Simulation summary

vdW-DF gives the neutral Cu self-interstitial (Cu_i) in Au-Ag-Cu compound Au5Ag2Cu (space group No. 12) (32-atom cell, chemical potentials of the pure elements) (remark: doubtful: it includes the strain energy of another functional's geometry) a defect formation energy of 2.9 eV. HSE06 gives a neutral As vacancy (site 2 of 4) in Ga4AlAs4Sb (space group R3m) (30-atom cell, from the pure elements) (remark: doubtful: it includes the strain energy of another functional's geometry) a defect formation energy of 4.6 eV. r2SCAN+D3(BJ) predicts that a neutral missing S atom (VS) (next to 3 Ta) in Hf2TaS2Se4 (space group No. 156) (36-atom cell, chemical potentials of the pure elements) has a defect formation energy of 2.8 eV. PET-OMat-S (machine-learned potential) gives a neutral Al-on-Zr antisite (AlZr) in Sc-Zr-Al compound Sc2ZrAl6 (space group No. 191) (54-atom cell, chemical potentials of the pure elements) a defect formation energy of 1.5 eV. GGA-PBEsol gives a neutral Pd vacancy (next to 4 La and 8 Pd) in LaPd6Bi (space group P4/mmm) (32-atom cell, from the pure elements) a defect formation energy of 1.3 eV. r²SCAN gives a neutral Y-on-Pt antisite (YPt) in Y-Rh-Pt compound YRhPt2 (space group No. 123) (32-atom cell, chemical potentials of the pure elements) a defect formation energy of 0.0 eV. r²SCAN predicts that a neutral missing S atom (VS) (next to 2 La and 4 Y) in La3Y5S8 (lanthanum yttrium sulfide) (space group No. 166) (32-atom cell, chemical potentials of the pure elements) has a defect formation energy of 4.7 eV. r²SCAN predicts that a neutral missing Cl atom (VCl) (site 1 of 2) in Li2AgBiCl6 (lithium silver bismuth chloride) (space group No. 146) (30-atom cell, chemical potentials of the pure elements) has a defect formation energy of 3.0 eV. r2SCAN+D3(BJ)-ATM predicts that a neutral Ti-on-Y antisite (TiY) in YTiGe (yttrium titanium germanide) (space group No. 139) (30-atom cell, chemical potentials of the pure elements) (remark: doubtful: it includes the strain energy of another functional's geometry) has a defect formation energy of 1.2 eV. r2SCAN+SOC predicts that a neutral Ca vacancy in CaRuIrSi2 (space group I-4m2) (25-atom cell, from the pure elements) has a defect formation energy of 3.8 eV. MACE-MPA-0 (machine-learned potential) predicts that a neutral missing Al atom (VAl) (site 1 of 2) in ordered Ga0.4Al0.6As (space group No. 5) (40-atom cell, chemical potentials of the pure elements) has a defect formation energy of 2.9 eV. PBEsol+D3(BJ) gives the neutral Se self-interstitial (Se_i) in Cd2Zn4S5Se (space group No. 8) (36-atom cell, chemical potentials of the pure elements) (remark: doubtful: it includes the strain energy of another functional's geometry) a defect formation energy of 1.6 eV. MACE-MPA-0 (machine-learned potential) gives a neutral H interstitial in Zr4C3O (space group Cmmm) (32-atom cell, from the pure elements) a defect formation energy of 0.9 eV. GGA-PBEsol predicts that a neutral Mg-on-Te antisite (MgTe) in Mg2TeO5 (space group No. 15) (48-atom cell, chemical potentials of the pure elements) has a defect formation energy of 4.2 eV. LDA predicts that a neutral Zn vacancy (site 4 of 4) in Zn7SSe6 (space group Imm2) (28-atom cell, from the pure elements) (remark: doubtful: it includes the strain energy of another functional's geometry) has a defect formation energy of 3.4 eV. SevenNet-0 (machine-learned potential) gives a neutral missing Si atom (VSi) (site 4 of 4) in Co5Ni3Si4 (cobalt nickel silicide) (space group No. 6) (24-atom cell, chemical potentials of the pure elements) a defect formation energy of 3.0 eV.